First-principles data

* GaAl4AsSb4 (space group No. 160), +3% biaxial strain in the (0001) plane, other dimensions held: r²SCAN elastic strain energy 20.49 meV atom⁻¹, ⟨σ∥⟩ (tension positive) 3.640 GPa
* wurtz-stannite MgCu2SiSe4: HISS+SOC calculated E_gap 2.58 eV
* In3Ga4P6As (space group No. 160), +1.5% biaxial strain in the (0001) plane: MACE-MPA-0+D3(BJ) (machine-learned potential) elastic strain energy 4.645 meV atom⁻¹, ⟨σ∥⟩ (tension positive) 2.111 GPa
* ZnO (space group P42/mnm), +2.4% uniaxial strain along [001]: evGW0@r2SCAN calculated Eg^dir 2.787 eV [experiment: unstrained ZnO (hexagonal, P63mc): band gap 3.3 eV]
* Mg2CoSn (space group No. 194), +2% uniaxial strain along [11-20]: WC DOS within ~0.2 eV of EF 0.592 states/eV per atom
* ZrGe (zirconium monogermanide) (space group No. 194): MACE-MPA-0 (machine-learned potential) (remark: doubtful: it relaxed to a cell whose proportions differ from the given one's by over 8%) energy relative to the Fm-3m phase 150.8 meV atom⁻¹
* CaCuN (space group No. 131): r²SCAN electron effective mass m* 0.17 m₀
* L12 Ni3Fe (space group Pm-3m), -1.2% biaxial strain in the (001) plane: r2SCAN+SOC DOS within ~0.2 eV of EF 0.578 states/eV per atom, largest local spin magnetic moment μ_spin 3.161 μ_B, max. abs. orbital moment on a single atom 0.047 μ_B [experiment: unstrained Ni3Fe (Cu3Au type, Pm-3m): ordered moment 2.99 μB (for Fe, ordered state)]
* AlSc2Hf (space group No. 123): r2SCAN+SOC volume 21.3 A^3/atom
* D03 Cu3Al, +1.5% uniaxial strain along [111], other dimensions held: BLYP (remark: without LO-TO splitting) top zone-centre optical mode 257 cm⁻¹
* ZrSn3S6Te2 (space group No. 156): LDA volume 23.5 A^3/atom
* AlB2-type ScB2 (space group P6/mmm), +1.6% biaxial strain in the (0001) plane, other dimensions held: HSE12s lowest zone-centre optic mode frequency (negative when imaginary) 411.6 cm⁻¹
* Zr3P4 (space group R-3m): GGA-PBEsol (remark: without LO-TO splitting) top zone-centre optical mode 397 cm⁻¹
* TaS2 (space group Cm): optPBE-vdW DOS within ~0.4 eV of EF 0.646 states/eV per atom
* Na2GeMoN4 (space group I-4): r2SCAN+D3(BJ)-ATM heat of formation -0.48 eV per atom
* In7PAs6 (space group No. 160): r²SCAN volume 28.1 A^3/atom
* CaMnCr4Se8 (space group No. 216), -1% uniaxial strain along [111]: PET-OMat-S (machine-learned potential) (remark: without LO-TO splitting) top zone-centre optical mode 272 cm⁻¹
* CaMgS2O8 (space group No. 164): LDA volume 11.8 A^3/atom
* CaZn3SeTe3 (space group No. 160), +1.6% biaxial strain in the (0001) plane: r²SCAN (remark: without LO-TO splitting) top zone-centre optical mode 227 cm⁻¹
* wolframite-type magnesium molybdate: r2SCAN+D3(BJ) (remark: without LO-TO splitting) top zone-centre optical mode 909 cm⁻¹
* BaLa (space group No. 164), on the lattice of BaSr: r²SCAN DOS within ~0.2 eV of EF 1.829 states/eV per atom
* Rb2Ag2TiSe4 (space group No. 21): rMS-RPBEl heat of formation -0.92 eV per atom
* Hf8Rh2AgAu (space group No. 139), -2% biaxial strain in the (110) plane: r²SCAN lowest zone-centre optic mode frequency (negative when imaginary) 57.54 cm⁻¹
* KGeO6I (space group No. 149), +1.2% uniaxial strain along [1-100]: r²SCAN lattice parameter a 5.067 Å, length of lattice vector c 6.033 Å, density ρ 4.179 g/cm3, ⟨dNN⟩ 1.988 Å, minimum first-shell distance around Ge 1.900 Å, maximum distance from Ge to its first-shell neighbors 1.913 Å